* rhombohedral perovskite LaAlO₃, Pᵢ migration, path: the lowest for long-range travel, charge -1: DD-r²SCAN (remark: rough, as the host's stress is far from linear; depends on the cell's size; a rival form or path lies close; not checked against measurements) lowest principal component of the activation elastic dipole tensor, transition state minus the orientation average of the ground state (positive if the crystal expands) 0.7 eV, middle eigenvalue of ΔP = P_saddle − ⟨P_ground state⟩, with ⟨ ⟩ the average over orientations (positive for lattice expansion) 7.6 eV, max. principal value of the migration dipole tensor, transition state minus orientational average of the ground state (> 0 for expansion) 16.0 eV
* theta-Al₂O₃, oxygen-vacancy-assisted migration of oxygen-site carbon, path: the lowest for long-range travel along one line, charge 0: HSE06 (remark: depends on the cell's size; not checked against measurements) lowest principal component of the activation elastic dipole tensor, transition state minus the orientation average of the ground state (positive if the crystal expands) -40.3 eV, middle eigenvalue of ΔP = P_saddle − ⟨P_ground state⟩, with ⟨ ⟩ the average over orientations (positive for lattice expansion) 1.5 eV, max. principal value of the migration dipole tensor, transition state minus orientational average of the ground state (> 0 for expansion) 57.2 eV
* GaAs, interstitial vanadium diffusion, path: the lowest for long-range travel, charge +2: r2SCAN (remark: this method missed its lab check) lowest principal component of the activation elastic dipole tensor, transition state minus the orientation average of the ground state (positive if the crystal expands) 2.4 eV, middle eigenvalue of ΔP = P_saddle − ⟨P_ground state⟩, with ⟨ ⟩ the average over orientations (positive for lattice expansion) 5.4 eV, max. principal value of the migration dipole tensor, transition state minus orientational average of the ground state (> 0 for expansion) 6.4 eV
* MgO, Arᵢ migration, path: the lowest for long-range travel, charge 0: PBEsol (remark: a rival form or path lies close; not checked against measurements) lowest principal component of the activation elastic dipole tensor, transition state minus the orientation average of the ground state (positive if the crystal expands) -21.3 eV, middle eigenvalue of ΔP = P_saddle − ⟨P_ground state⟩, with ⟨ ⟩ the average over orientations (positive for lattice expansion) 8.9 eV, max. principal value of the migration dipole tensor, transition state minus orientational average of the ground state (> 0 for expansion) 16.1 eV
* ZrSiO₄ (I4₁/amd), Geᵢ migration, path: the lowest for long-range travel along one line, charge 0: HSE06 (remark: a rival form or path lies close; not checked against measurements) lowest principal component of the activation elastic dipole tensor, transition state minus the orientation average of the ground state (positive if the crystal expands) -4.4 eV, middle eigenvalue of ΔP = P_saddle − ⟨P_ground state⟩, with ⟨ ⟩ the average over orientations (positive for lattice expansion) 0.8 eV, max. principal value of the migration dipole tensor, transition state minus orientational average of the ground state (> 0 for expansion) 3.9 eV
* wurtzite BeO, Hfᵢ migration, path: the lowest for long-range travel within one plane, charge +4: HSE06 (remark: a rival form or path lies close; not checked against measurements) lowest principal component of the activation elastic dipole tensor, transition state minus the orientation average of the ground state (positive if the crystal expands) -17.1 eV, middle eigenvalue of ΔP = P_saddle − ⟨P_ground state⟩, with ⟨ ⟩ the average over orientations (positive for lattice expansion) 0.8 eV, max. principal value of the migration dipole tensor, transition state minus orientational average of the ground state (> 0 for expansion) 21.5 eV
* argutite (GeO₂), Agᵢ migration, path: the lowest for long-range travel along one line, charge +2: PBEsol (remark: the supercell may bias an open shell's anisotropy; not checked against measurements) lowest principal component of the activation elastic dipole tensor, transition state minus the orientation average of the ground state (positive if the crystal expands) -1.8 eV, middle eigenvalue of ΔP = P_saddle − ⟨P_ground state⟩, with ⟨ ⟩ the average over orientations (positive for lattice expansion) -0.7 eV, max. principal value of the migration dipole tensor, transition state minus orientational average of the ground state (> 0 for expansion) -0.7 eV
* Au, gold-vacancy-assisted migration of gold-site gallium, path: the lowest for long-range travel: r2SCAN (remark: a rival form or path lies close; the same calculation in PBEsol missed its lab check) lowest principal component of the activation elastic dipole tensor, transition state minus the orientation average of the ground state (positive if the crystal expands) 0.7 eV, middle eigenvalue of ΔP = P_saddle − ⟨P_ground state⟩, with ⟨ ⟩ the average over orientations (positive for lattice expansion) 1.0 eV, max. principal value of the migration dipole tensor, transition state minus orientational average of the ground state (> 0 for expansion) 4.6 eV
* rutile SnO2 (P42/mnm), Hf migration by the interstitial mechanism, path: the lowest for long-range travel along one line, charge +4: r2SCAN (remark: not checked against measurements) lowest principal component of the activation elastic dipole tensor, transition state minus the orientation average of the ground state (positive if the crystal expands) -7.7 eV, middle eigenvalue of ΔP = P_saddle − ⟨P_ground state⟩, with ⟨ ⟩ the average over orientations (positive for lattice expansion) 4.7 eV, max. principal value of the migration dipole tensor, transition state minus orientational average of the ground state (> 0 for expansion) 4.7 eV
* cubic Y₂O₃, Alᵢ migration, path: the lowest for long-range travel, charge +1: PBEsol (remark: a rival form or path lies close; not checked against measurements) lowest principal component of the activation elastic dipole tensor, transition state minus the orientation average of the ground state (positive if the crystal expands) -1.3 eV, middle eigenvalue of ΔP = P_saddle − ⟨P_ground state⟩, with ⟨ ⟩ the average over orientations (positive for lattice expansion) 3.8 eV, max. principal value of the migration dipole tensor, transition state minus orientational average of the ground state (> 0 for expansion) 14.6 eV
* zircon-type HfSiO₄, Coᵢ migration, path: the lowest for long-range travel along one line, charge 0: HSE06 (remark: a rival form or path lies close; the supercell may bias an open shell's anisotropy; not checked against measurements) lowest principal component of the activation elastic dipole tensor, transition state minus the orientation average of the ground state (positive if the crystal expands) -2.4 eV, middle eigenvalue of ΔP = P_saddle − ⟨P_ground state⟩, with ⟨ ⟩ the average over orientations (positive for lattice expansion) -0.6 eV, max. principal value of the migration dipole tensor, transition state minus orientational average of the ground state (> 0 for expansion) 3.4 eV